Computed values

OFR2 predicts that B_i^{0} in Ag5Al3 (No. 115) (32-atom cell, Ag-rich growth conditions) (remark: doubtful: it includes the strain energy of another functional's geometry) has a formation energy E_f of 2.4 eV.

r²SCAN gives v_Mn^{0} in VMnGaC (No. 164) (32-site supercell, all Δμ = 0 relative to the elemental phases) a formation energy E_f of 2.1 eV.

r²SCAN gives a neutral Zr vacancy (site 1 of 3) in Zr7TiN8 (P4/mmm) (32-atom cell, from the pure elements) (remark: doubtful) a formation energy E_f of 3.1 eV.

PET-OMat-S (machine-learned potential) gives a neutral Mg-on-Ga antisite in MgPdGa (P-6m2) (36-atom cell, from the pure elements) a formation energy E_f of 0.4 eV.

SOGGA gives V_Ga^{0} (next to 8 Ga, 2 Hf and 2 Sc) in ScHfGa6 (No. 123) (32-site supercell, all Δμ = 0 relative to the elemental phases) (remark: doubtful: it includes the strain energy of another functional's geometry) a formation energy E_f of 1.0 eV.

LDA gives Sr_i^{0} in Ba3SrPt3 (No. 148) (28-site supercell, all Δμ = 0 relative to the elemental phases) (remark: doubtful: it includes the strain energy of another functional's geometry) a formation energy E_f of -2.0 eV.

MS0 predicts that O_i^{0} in V2W3N5 (No. 8) (30-site supercell, all Δμ = 0 relative to the elemental phases) (remark: doubtful: it includes the strain energy of another functional's geometry) has a formation energy E_f of 4.9 eV.

r²SCAN gives Ba_i^{0} in Ba3Ti2PbO9 (No. 164) (30-site supercell, all Δμ = 0 relative to the elemental phases) a formation energy E_f of 4.7 eV.

r²SCAN predicts that a neutral Sr-on-Ba antisite in Ba4SrSn3O12 (Im-3m) (40-atom cell, from the pure elements) has a formation energy E_f of 0.4 eV.

r2SCAN+SOC predicts that Ir_W^{0} (site 3 of 5) in W5MoIr5Cu (No. 6) (24-site supercell, all Δμ = 0 relative to the elemental phases) has a formation energy E_f of -0.2 eV.

r²SCAN predicts that a neutral Se-on-Sc antisite (next to 4 As and 2 Se) in Sc2AsSe (P4/mmm) (32-atom cell, from the pure elements) has a formation energy E_f of 5.8 eV.

SevenNet-0+D3(BJ) (machine-learned potential) predicts that V_Cs^{0} (14-fold site) in Cs5CuBi2 (No. 166) (32-site supercell, all Δμ = 0 relative to the elemental phases) has a formation energy E_f of 0.2 eV.

HSE06 gives V_Ba^{0} (site 1 of 2) in BaO2 (No. 64) (24-atom cell, O-rich growth conditions) (remark: doubtful: it includes the strain energy of another functional's geometry) a formation energy E_f of 1.4 eV.

r2SCAN+D3(BJ)-ATM gives Zr_Ti^{0} in ordered Zr0.75Ti0.25N (No. 2) (32-site supercell, all Δμ = 0 relative to the elemental phases) a formation energy E_f of -0.2 eV.

HSE06 gives a neutral Ir vacancy (site 3 of 3) in La4Ir3Cu (Pmm2) (32-atom cell, from the pure elements) (remark: doubtful: it includes the strain energy of another functional's geometry) a formation energy E_f of 1.3 eV.

GGA-PBEsol predicts that V_N^{0} (next to 3 In and 3 Sc) in YSc3In2N6 (No. 164) (36-site supercell, all Δμ = 0 relative to the elemental phases) has a formation energy E_f of 2.1 eV.

rVV10 gives V_S^{0} (site 4 of 7) in ordered MoS1.75Te0.25 (No. 156) (36-site supercell, all Δμ = 0 relative to the elemental phases) a formation energy E_f of 3.1 eV.

GGA-PBEsol gives V_H^{0} in SrPtH4 (No. 71) (36-site supercell, all Δμ = 0 relative to the elemental phases) a formation energy E_f of 1.4 eV.

PET-OMat-S (machine-learned potential) predicts that Ag_i^{0} in Ca3Pd7Ag2 (No. 12) (36-site supercell, all Δμ = 0 relative to the elemental phases) has a formation energy E_f of 1.0 eV.

HSE06 gives Pb_Te^{0} in ordered PbS0.5Te0.5 (No. 166) (32-site supercell, all Δμ = 0 relative to the elemental phases) (remark: doubtful: it includes the strain energy of another functional's geometry) a formation energy E_f of 2.7 eV.

mBEEF predicts that a neutral Ba vacancy (site 1 of 2) in Ba2NH (R3m) (28-atom cell, from the pure elements) (remark: doubtful: it includes the strain energy of another functional's geometry) has a formation energy E_f of 3.4 eV.

HSE06 gives V_Nb^{0} in Nb2NiSi2 (No. 71) (35-site supercell, all Δμ = 0 relative to the elemental phases) (remark: doubtful: it includes the strain energy of another functional's geometry) a formation energy E_f of 4.1 eV.

N12 predicts that Co_B^{0} in CeCo3B2 (No. 191) (36-site supercell, all Δμ = 0 relative to the elemental phases) (remark: doubtful: it includes the strain energy of another functional's geometry) has a formation energy E_f of 2.4 eV.

MACE-MPA-0 (machine-learned potential) gives V_Co^{0} in Zr2IrCo3 (No. 166) (24-site supercell, all Δμ = 0 relative to the elemental phases) a formation energy E_f of 2.0 eV.